DFT results

Calculations on the transition state of the gas-phase ligand exchange Ga(CH3)3 + TiCl4 → Ga(CH3)2Cl + Ti(CH3)Cl3 (singlet path, step 1 of 2) with ωB97X-D3(BJ) yield a Ti-C distance (bond that the reaction forms) of 2.60 Å and a Ti-C Mayer bond order (bond that the reaction forms) of 0.37.